First-principles data

Task: estimate the r2SCAN result for Ra₃CoO₄ (radium cobalt oxide) (space group R3̄c, No. 167).
Answer: maximum local magnetic moment 2.23 μ_B, saturation magnetization 0.22 T and min(E_non-FM) − E_FM 1.2 meV per magnetic atom